Simulation summary

At the hybrid DFT (HSE06) level, Br5 Cl1 Rb2 Te1 [I4, #79] (remark: doubtful: it includes the strain energy of another functional's geometry) shows an energy of mixing from Rb2TeBr6 and Rb2TeCl6 in the I4/m structure of 2.450 meV/atom.